First-principles data

## HfTiSe2Te2, sheet, -1.2% uniaxial strain in its plane, at right angles to a shortest lattice vector
DFT-PBE results
lattice constant a: 3.734 Å
lattice constant b: 6.473 Å
mean distance to the nearest neighbour: 2.674 Å
height between the outermost atoms: 3.643 Å
shortest distance from Ti to its first shell of neighbours: 2.590 Å
longest distance from Ti to its first shell of neighbours: 2.800 Å

## α-Ti
DFT-PBE results
density of states within about 0.2 eV of the Fermi level: 1.092 states/eV per atom
mean Fermi velocity: 2.714 10⁵ m/s
shear modulus (Hill average): 45.71 GPa
Young's modulus (Hill average): 120.7 GPa
elastic constant C11: 172.1 GPa
elastic constant C12: 85.25 GPa
lab value: shear modulus = 45 GPa, Young's modulus = 105 GPa (α, commercially pure), C11 = 162.4 GPa (single crystal), C12 = 90 GPa (single crystal)

## ordered Al0.5In0.5N in R-3m
DFT-PBE results
theoretical band gap: 1.68 eV
lab value: Al0.5In0.5N (alloy, wurtzite, P63mc): optical gap = 2.56 eV (film, sputtered on sapphire, degenerate n-type 10^20-10^21 cm-3, Burstein-Moss shifted)

## Ca2TiMnO6 in P4/mmm
DFT-PBE results
remark: not the ground state; doubtful: it includes the strain energy of another functional's geometry
formation energy: -2.65 eV per atom

## In2AlAs3 in P3m1, uniaxial [1-100] strain of -3%
HSE03 results
theoretical band gap: 0.77 eV

## Ir2NbVO8 in Pmmm
AM05 results
net magnetic moment: 0.00 μB per atom

## HfTaC2 in P4/mmm
DFT-r2SCAN results
volume: 11.7 Å³ per atom

## ordered HgS0.5Se0.5 in R3m
PW91 results
volume: 28.9 Å³ per atom